First-principles data

O replacing F (site 1 of 2) in orthorhombic NaCoF$_{3}$ (Cmcm) (sublattice concentration 1/18) was studied in r2SCAN+rVV10, where its net spin moment of the cell equals 19 μB and its largest spin moment on one atom equals 2.804 μB.
tetragonal Cs$_{2}$AgF$_{5}$ (P4/mmm) was studied in DFT-PBEsol, where its energy of formation equals -2.0 eV/atom.
The (100) surface plane of tetragonal CaNiCN (P4/nmm) (thickness t = 5.1 Å) was studied in DFT (LDA) (remark: doubtful: it includes the strain energy of another functional's geometry), where its surface energy equals 1.7 J/m2.
Within r2SCAN+rVV10, tetragonal Tl$_{2}$SeBr$_{6}$ (I4/m) (remark: doubtful: it includes the strain energy of another functional's geometry) is found to have an energy of formation of -0.7 eV/atom.
The (001) surface plane of orthorhombic Ti$_{3}$SiC (Pnma) (thickness t = 17.6 Å) was studied in N12, where its work function equals 3.7 eV.
Within DFT-r2SCAN, monoclinic IrSbAs (P2$_{1}$/c) is found to have a shortest distance between two atoms of 2.459 Å.
half-Heusler HfRhAs was studied in DFT-HSE06, where its calculated widest gap near the Fermi level equals 1.070 eV and its calculated gap between filled and empty levels equals 1.070 eV.
TiVNi2SiGe3 (C2/m) was studied in MACE-MPA-0 (machine-learned potential), where its volume equals 13 Å³/atom.
Within DFT-PBEsol, a neutral Cr vacancy in Ti4CrN5 (R-3m) (40-atom cell, from the pure elements) is found to have a defect formation energy of 1.1 eV.
Within DFT-r2SCAN, W replacing Zr in tetragonal ordered Hf$_{0.5}$Zr$_{0.5}$Ir$_{3}$ (P4/mmm) (sublattice concentration 1/4) is found to have a lattice constant a of 5.565 Å, a lattice constant c of 3.943 Å, a mean distance from the doped site to its 12 nearest neighbours of 2.731 Å and a change in volume per atom of -0.850 %.
The (100) surface plane of tetragonal TiTa (P4/nmm) (thickness t = 8.2 Å) was studied in DFT-PBEsol, where its surface energy equals 2.2 J/m2.
The (110) surface plane of monoclinic manganese gallium oxide (C2/m) (thickness t = 5.7 Å) was studied in DFT-PBEsol (remark: not the ground state), where its surface energy equals 0.8 J/m2.
Within DFT-r2SCAN, the (100) surface plane of monoclinic Au$_{3}$Ag$_{8}$ (C2/m) (thickness t = 13.1 Å) is found to have a work function of 4.3 eV.
orthorhombic TiVRu$_{4}$Ni$_{2}$ (Cmmm) was studied in r2SCAN+rVV10, where its volume equals 13 Å³/atom.
Within DFT-HSE06, WRu2Ga (P4/mmm) is found to have a calculated band gap of 0.0 eV.
Within DFT-PBEsol, K3Na3BiSb (Cm) is found to have a density of 2.999 g/cm³, a mean distance to the nearest neighbour of 3.338 Å, a lattice constant a of 23.38 Å, a lattice constant b of 5.573 Å, a lattice constant c of 9.646 Å and a β of the conventional cell of 114.4 °.
Within DFT-PBEsol, the (010) surface plane of monoclinic Ba$_{3}$LaS$_{4}$ (P2/c) (thickness t = 8.7 Å) is found to have a calculated band gap of 0.0 eV.
Within HISS, the (100) surface of Co3Pt4Ni (I4/mmm) (9.4 Å film) (remark: doubtful: it includes the strain energy of another functional's geometry) is found to have a surface energy of 1.7 J/m2.
Within optB88-vdW, tetragonal Ca$_{4}$GeTeSe$_{4}$ (I4/m) (remark: doubtful: it includes the strain energy of another functional's geometry) is found to have an energy of formation of -1.8 eV/atom.
Within DFT-r2SCAN, Ni replacing Zn (next to 4 Au and 4 Rh) in orthorhombic Rh$_{3}$AuZn$_{4}$ (Pmmm) (sublattice concentration 1/16) is found to have a density of states within about 0.4 eV of the Fermi level of 0.442 states/eV per atom.
The (10$\bar{1}$0) surface plane of hexagonal BaCrS$_{3}$ (P6$_{3}$/mmc) (thickness t = 11.4 Å) was studied in DFT-PBEsol, where its density of states within about 0.2 eV of the Fermi level equals 0.675 states/eV per atom, its spin polarisation near the Fermi level equals 67.82 % and its largest spin moment on one atom equals 1.745 μB.
Within DFT-r2SCAN, a (100) film of SrPdAuAs2 (about 9 Å thick (on the ordered crystal's own axes)) is found to have a work function of 4.0 eV.
trigonal Rb$_{6}$TeSe$_{5}$ (P31m) was studied in DFT-HSE06, where its volume equals 41 Å³/atom.
Within DFT-r2SCAN, the (100) surface plane of tetragonal HfRuNiSi$_{2}$ (I$\bar{4}$m2) (thickness t = 5.7 Å) is found to have a surface energy of 2.5 J/m2.